* (101) face of alpha-cristobalite SiO2 with 2.4 O-bound trimethylsilyl groups and 2.4 OH groups per square nanometre, Cl atom (bonded to C of the surface; accepting an H bond from O) of reacted ClF3 (split into CH3Cl (with CH3 from the slab, with no bond to the surface), CH3F (with CH3 from the slab, with no bond to the surface) and 2 × F (on Si)), adsorbed at a surface density of 0.61 × 10¹⁴ per cm²: r²SCAN ΔSCF on r²SCAN+rVV10 geometries (remark: not checked against measurements; one of several forms of this termination; other products may be lower) ΔE_B(Cl 2p3/2) relative to Cl bound to 3 F in ClF3(g) -7.93 eV, initial-state contribution to the Cl 2p3/2 core-level shift relative to Cl bonded to 3 F in gas-phase ClF3 -6.63 eV, screening contribution to the Cl 2p3/2 binding energy shift with respect to Cl bound to 3 F atoms in gaseous ClF3 -1.30 eV